Computed values

When oxygen interstitial (O_i) in a-In-Ga-Zn-O with In:Ga:Zn = 1:2:1 (charge -2, as an oxide ion, with O bonded to Ga at 1.88 Å, Ga at 1.90 Å, Ga at 1.91 Å) is calculated with r²SCAN (remark: a learned potential made the glass), the highest local vibrational mode frequency of the defect (harmonic, frozen host) is 673 1/cm and the q_Bader of that O is -1.32 e.
We ran DD-r²SCAN on a Sn–C defect pair (Sn_Si–C_i) in silicon-I (most stable configuration of each charge state) and found that its charge-state transition level (+1/0) referenced to the VBM is 0.30 eV, its pressure coefficient of ε(+1/0) − E_V is -7 meV/GPa and its d(E_C − E_T)/dp, +1/0 level is -10 meV/GPa.